Calculated properties

Calculations on a (0 0 1) slab of tetragonal CuZr8 in I4/mmm (4.2 Å film) with r²SCAN yield a work function of 3.67 eV.
Calculations on the (100) surface of VWMoGe6 in Fmm2 (7.0 Å film) with PBEsol yield a work function of 4.37 eV.